DFT-r2SCAN run on Y2Hf2N3 (C2/m), neutral nitrogen vacancy (VN) (next to 3 Hf and 3 Y), 35-atom supercell, elemental reference states (remark: doubtful) finished: E_form = 4.6 eV
PET-OMAD-S (machine-learned potential) run on Zr2PtPdAl2 (P-6m2), neutral zirconium vacancy (VZr), 36-atom supercell, elemental reference states finished: E_form = 2.3 eV
DFT-PBEsol run on Sc2ZrCoCu2Al3 (Amm2), neutral copper-on-scandium antisite (CuSc), 36-atom supercell, elemental reference states finished: E_form = 1.8 eV
DFT-r2SCAN run on CdZn2S3 (P31m), (10-10) surface, 5.8 Å film finished: surface energy per unit area = 0.5 J/m2